First-principles data

- CH2NH on Ni-terminated δ-Ni2Si(100), axes b < a < c: rev-vdW-DF2 shortest C-Ni distance (adsorbate C, surface Ni) 1.99 angstrom, shortest N-Si distance (adsorbate N, surface Si) 1.88 angstrom, shortest N-Ni distance (adsorbate N, surface Ni) 1.99 angstrom, d_C–H of the adsorbed species 1.09 angstrom, d_C–N of the adsorbed species 1.39 angstrom, d_N–H of the adsorbed species 1.03 angstrom
- CH3N(C)CH2 adsorbate on Ni(111): rev-vdW-DF2 shortest C-Ni distance (adsorbate C, surface Ni) 1.82 angstrom, shortest N-Ni distance (adsorbate N, surface Ni) 2.17 angstrom, longest C-N bond length in the adsorbate 1.47 angstrom, d_C–H of the adsorbed species 1.10 angstrom
- CH3N(CH3)CHC adsorbate on the Al/Ni-terminated NiAl(110) facet: rev-vdW-DF2 shortest C-Ni distance (adsorbate C, surface Ni) 1.92 angstrom, shortest C-Al distance (adsorbate C, surface Al) 1.96 angstrom, shortest N-Al distance (adsorbate N, surface Al) 2.11 angstrom, d_C–C of the adsorbed species 1.39 angstrom, longest C-N bond length in the adsorbate 1.49 angstrom
- hexafluoroacetylacetone (enol) adsorbed on bare NiSi(010), in the setting Pnma, whose b is the shortest axis, adsorbed without dissociation, 0.89/nm²: r2SCAN+rVV10 (remark: the thin slab distorts; the surface is metastable, as it has a lower form) shortest adsorbate–surface C–Ni distance 2.01 angstrom, shortest adsorbate–surface C–Si distance 2.08 angstrom, shortest adsorbate–surface O–Si distance 1.77 angstrom, largest change in C–O bond distance upon adsorption 0.194 angstrom, maximum adsorption-induced C–C bond length change 0.139 angstrom, largest change in O–H bond distance upon adsorption 0.026 angstrom